Simulation summary

With HSE06, we obtain for a sheet of Ta2W2MoS10 a calculated widest gap near the Fermi level of 1.435 eV and a calculated gap between filled and empty levels of 0.547 eV.
With r2SCAN, we obtain for Al2B4N5P in P1 a calculated widest gap near the Fermi level of 1.980 eV and a calculated gap between filled and empty levels of 1.980 eV.
Calculations on a P atom occupying a Ge lattice site (P_Ge) (next to 3 Si and 1 Sn) in SnSi5Ge6 in P2 (1 in 12) with GFN1-xTB (tight binding) yield a calculated widest gap near the Fermi level of 0.300 eV and a calculated gap between filled and empty levels of 0.000 eV.
Calculations on Ca3Mg2Cu2As4 in P-3m1 with DD-r²SCANH yield a calculated widest gap near the Fermi level of 1.036 eV and a calculated gap between filled and empty levels of 1.036 eV.
With r2SCAN, we obtain for a Ca atom occupying a Zn lattice site (Ca_Zn) in chalcopyrite zinc silicon phosphide in I-42d (1 in 8) a calculated widest gap near the Fermi level of 1.523 eV and a calculated gap between filled and empty levels of 1.523 eV. In the lab, undoped ZnSiP2 (chalcopyrite, I-42d) shows a band gap of 2.05 eV (single crystal, 298 K, approximate value).
With LDA, we obtain for a neutral Tl vacancy (V_Tl) in CaTl2Br4 in P-1 (35-atom cell) a calculated widest gap near the Fermi level of 3.205 eV and a calculated gap between filled and empty levels of 0.000 eV.
Calculations on a neutral F self-interstitial (F_i) in VB2F8 in C2/m (33-atom cell) with HISS (remark: doubtful) yield a calculated widest gap near the Fermi level of 3.556 eV.
With HSE06, we obtain for Na2MnTeO6 in R3 a calculated widest gap near the Fermi level of 4.049 eV, a calculated gap between filled and empty levels of 4.049 eV and a largest spin moment on one atom of 2.759 μB.
Calculations on a neutral Cl antisite on the Se site (Cl_Se) in a sheet of ScSeCl (36-atom cell) with HSE06 yield a calculated widest gap near the Fermi level of 2.409 eV and a calculated gap between filled and empty levels of 0.000 eV.
Calculations on a neutral O vacancy (V_O) (site 3 of 3) in SrZnB2O5 in C2 (27-atom cell) with PBEsol yield a calculated widest gap near the Fermi level of 3.265 eV and a calculated gap between filled and empty levels of 3.265 eV.
Calculations on a neutral I antisite on the Cl site (I_Cl) in Y2H2ClI3 in P3m1 (32-atom cell) with LDA yield a calculated widest gap near the Fermi level of 2.783 eV and a calculated gap between filled and empty levels of 2.783 eV.
Calculations on a neutral O vacancy (V_O) (site 1 of 2) in NiCr2TiO6 in R3 (40-atom cell) with HSE06 yield a calculated widest gap near the Fermi level of 1.481 eV, a calculated gap between filled and empty levels of 1.481 eV, a net spin moment of the cell of 16 μB and a largest spin moment on one atom of 2.758 μB.